Calculated properties

C₆H₁₁I₃N₂ (P1̄) / r2SCAN+rVV10 shifted to the HSE06 gap / static refractive index n(0): 2.18 / high-frequency relative permittivity: 4.77 / index of refraction at 589 nm: 2.78 / static electronic birefringence: 1.223 / birefringence at 589 nm: 2.431 / energy at which direct absorption first reaches 1 per micrometre: 2.33 eV